Calculated properties

Q: What does r2SCAN meta-GGA give for a neutral vacant Al site in KNa₃Al₄Te₆ in No. 12?
A: The vacancy-induced change in total magnetic moment is 0.00 Bohr magnetons.

Q: What does r2SCAN+rVV10 give for a neutral vacant Ba site in Ba₂PdH₄ in No. 139?
A: The vacancy-induced change in total magnetic moment is 0.00 Bohr magnetons.

Q: What does r2SCAN meta-GGA give for a neutral N vacancy in CaLuHfN3 in P3112?
A: The vacancy-induced change in total magnetic moment is 0.00 Bohr magnetons.

Q: What does r2SCAN meta-GGA give for a neutral vacant O site in KBa₇Bi₄Sc₄O₂₄ in No. 215?
A: The vacancy-induced change in total magnetic moment is 0.00 Bohr magnetons.